DFT results

[DFT-HSE06] CaF2-type nickel disilicide: lowest optical phonon at the zone centre (negative if imaginary) = 312.7 cm⁻¹
[PET-OMat-S (machine-learned potential)] ordered Mg0.4Cd0.6S in R-3m, constrained to the Mg2Pb3S5 lattice: lowest optical phonon at the zone centre (negative if imaginary) = -87.55 cm⁻¹
[DFT-PBEsol] Ag2Gd3Ni in P4/mmm: lowest optical phonon at the zone centre (negative if imaginary) = 42.71 cm⁻¹
[DFT-PBEsol] Bi3CsZn4 in P4/mmm: lowest optical phonon at the zone centre (negative if imaginary) = -45.64 cm⁻¹
[r2SCAN+D3(BJ)] AlClS in P3m1, +1.5% uniaxial strain parallel to [1-100]: lowest optical phonon at the zone centre (negative if imaginary) = 78.59 cm⁻¹
[PET-MAD-S 1.6 (machine-learned potential)] Ag3AuSeTe in R3, +0.8% (0001) biaxial strain: lowest optical phonon at the zone centre (negative if imaginary) = 42.05 cm⁻¹
[DFT-PBEsol] In4Al3P6Sb in Cm, +3% shear strain between [001] and [010]: lowest optical phonon at the zone centre (negative if imaginary) = 50.56 cm⁻¹
[SevenNet-l3i5 (machine-learned potential)] MnW3 in Fm-3m: lowest optical phonon at the zone centre (negative if imaginary) = -42.71 cm⁻¹
[DFT (LDA)] CuHfZr2 in P4/mmm, +1.6% equibiaxial strain in (001), other strain components zero: lowest optical phonon at the zone centre (negative if imaginary) = 90.72 cm⁻¹
[DFT-r2SCAN] normal spinel magnesium aluminium oxide, -4.5% uniaxial strain parallel to [111]: lowest optical phonon at the zone centre (negative if imaginary) = 262.7 cm⁻¹, mean lattice thermal conductivity at 300 K = 41.44 W/(m K), lattice thermal conductivity across the c axis at 300 K = 39.98 W/(m K), lattice thermal conductivity along the c axis at 300 K = 44.34 W/(m K), mean lattice thermal conductivity at 300 K with a single isotope of each element = 41.97 W/(m K); vs expt.: unstrained MgAl2O4 (Fd-3m): thermal conductivity = 15 W/(m K) (ceramic); unstrained MgAl2O4 (spinel, Fd-3m): thermal conductivity = 15.1 W/(m K) (ceramic)
[DFT-r2SCAN] NaS2TlZn in C2/m: lowest optical phonon at the zone centre (negative if imaginary) = 30.39 cm⁻¹, mean electronic relative permittivity = 5.315, long-wavelength refractive index (mean over directions) = 2.305
[DFT-PBEsol] Mg3Rh2Cu in P4/mmm: lowest optical phonon at the zone centre (negative if imaginary) = 105.1 cm⁻¹, resistivity from phonons at 300 K (in the basal plane) = 7.927 μΩ cm, resistivity from phonons at 300 K (along c) = 6.708 μΩ cm, electron-phonon coupling constant λ = 0.187, electrons' mean free path at 300 K = 18.40 nm
[DFT-PBEsol] Ba2F6Sr in Immm: lowest optical phonon at the zone centre (negative if imaginary) = 83.13 cm⁻¹, mean electronic relative permittivity = 2.383, long-wavelength refractive index (mean over directions) = 1.544
[DFT-PBEsol] CaPdAlSi2 in I-4m2, +3.6% biaxial strain in the (100) plane: lowest optical phonon at the zone centre (negative if imaginary) = 75.40 cm⁻¹
[DFT-r2SCAN] CoPdAu2In in P3m1 (remark: not the ground state): lowest optical phonon at the zone centre (negative if imaginary) = 78.30 cm⁻¹
[DFT-PBEsol] Cd3SSe2 in Imm2: lowest optical phonon at the zone centre (negative if imaginary) = 41.27 cm⁻¹, mean lattice thermal conductivity at 300 K = 8.938 W/(m K), mean lattice thermal conductivity at 300 K with a single isotope of each element = 9.228 W/(m K)